We ran r2SCAN on Pd2OCl2 (I41/amd) and found that its ratio of bulk modulus to shear modulus is 4.16, its vl is 3.82 km s⁻¹, its transverse sound velocity is 1.63 km s⁻¹, its Debye-averaged speed of sound is 1.84 km s⁻¹, its Debye temperature θD is 202 K and its glass limit of κ_lat is 0.53 W/m·K.
We ran r2SCAN+rVV10 on MgPTe₃ (#12) and found that its ratio of bulk modulus to shear modulus is 1.60, its vl is 2.98 km s⁻¹, its transverse sound velocity is 1.74 km s⁻¹, its Debye-averaged speed of sound is 1.93 km s⁻¹, its Debye temperature θD is 183 K and its glass limit of κ_lat is 0.37 W/m·K.